DFT results

According to LDA, Ge2Bi2O5 [P-3m1, trigonal] (remark: doubtful: it includes the strain energy of another functional's geometry) has an energy of formation of -1.02 eV per atom.
At the LDA level, NiW [Pmm2] shows an energy of formation of 0.06 eV per atom.
According to SCAN, rock-salt VN [Fm-3m, cubic] has an energy of formation of -1.09 eV per atom. In the lab, it shows a formation enthalpy of -217.3 kJ/mol, or -1.126 eV/atom (B1).
At the PET-OMAD-S (machine-learned potential) level, SrHf5 [P2/m, monoclinic] shows an energy of formation of 0.31 eV per atom.
At the PBE+D3 level, AlBP2 [P-6m2, hexagonal] shows an energy of formation of 0.39 eV per atom.
At the PBE+D3 level, MgZn2Te3 [P3m1, trigonal] (remark: doubtful: it includes the strain energy of another functional's geometry) shows an energy of formation of -0.55 eV per atom.
At the PBE+U level, CdCo2O3 [P21/m, monoclinic] shows an energy of formation of -1.23 eV per atom.
At the PBEsol level, ReSTe [R3m, rhombohedral] (remark: doubtful: it includes the strain energy of another functional's geometry) shows an energy of formation of -0.06 eV per atom.